Calculated properties

scandium aluminum nitride (Sc₂AlN₃) (space group P-3m1), (10-10) surface plane, 10.7 Å thin film
functional: vdW-DF
valence band maximum below the vacuum level: 3.77 eV

cobalt nickel silicide (CoNiSi₂) (space group Pmc2₁), silicon-site tin (SnSi) (next to 4 Co, 2 Ni and 2 Si), substituted fraction x = 1/16
functional: DFT (r2SCAN)
DOS within ~0.4 eV of EF: 0.303 states/eV per atom

fct FePt(110) slab, 7.6 Å thin film
functional: WC
calculated Eg: 0.00 eV

ordered PbS₀.₂Se₀.₈(110) slab (space group I4/mmm), 9.1 Å thin film
functional: DFT (PBEsol)
valence band maximum below the vacuum level: 4.44 eV